DFT results

r²SCAN predicts that α-BeCl2 (Ibam) has a magnetic moment per atom of 0.0 μ_B/atom.
r²SCAN predicts that CsF3 (R-3m) has a magnetic moment per atom of 0.0 μ_B/atom.